Computed values

formula & space group & system & functional & remark & result \\
\hline
PbZr2GeS6Se2 & Cm & +1% biaxial (100) strain at constant perpendicular cell length & LDA & - & calculated smallest direct gap 0.682 eV \\
BaAu2SnSe4 & I222 & - & r2SCAN & doubtful & mean electron mass 0.39 electron masses \\
Hf3B4 & Immm & - & PBEsol & - & density of states within about 0.2 eV of the Fermi level 0.380 states/eV per atom \\
GaCuMg2Se4 & I-42m & ε_[110] = +1.6%, uniaxial & HISS+SOC & - & calculated smallest direct gap 2.582 eV \\